{"compound": "Ca2ZnO2Cl2", "space_group": "I4/mmm", "method": "r2SCAN", "volume [Å³/atom]": 16.4}
{"compound": "Se8 Ta1 Ti1 W2", "space_group": "#25", "method": "optB88-vdW", "density of states within about 0.4 eV of the Fermi level [states/eV per atom]": 0.503}
{"compound": "Al1 Ga5 P6", "space_group": "#21", "system": "+2.4% (001) biaxial strain, out-of-plane dimension fixed", "method": "PBEsol", "remark": "without LO-TO splitting", "highest zone-center phonon [cm-1]": 416}
{"compound": "Au2 Ni3 Sb2", "space_group": "#8", "method": "PBE", "density [g/cm³]": 11.30, "mean distance to the nearest neighbour [Å]": 2.589, "lattice constant a [Å]": 11.90, "lattice constant b [Å]": 4.019, "lattice constant c [Å]": 5.304, "β of the conventional cell [°]": 109.6}
{"compound": "In3AsSb2", "space_group": "Imm2", "method": "PBE", "lattice constant a [Å]": 4.598, "lattice constant b [Å]": 13.77, "lattice constant c [Å]": 6.465, "density [g/cm³]": 5.379, "mean distance to the nearest neighbour [Å]": 2.749, "shortest distance from In to its first shell of neighbours [Å]": 2.684}
{"compound": "TiSnS2Se2", "system": "sheet", "method": "PET-MAD-S 1.6 (machine-learned potential)", "formation energy [eV/atom]": -0.89}
{"compound": "Lu2ScAlO6", "space_group": "P4/mmm", "method": "PBE", "hole mass (harmonic mean over directions) [m_e]": 0.826}
{"compound": "monoclinic Ga2O3", "method": "PBEsol", "energy relative to the R-3c structure [meV/atom]": -8.70}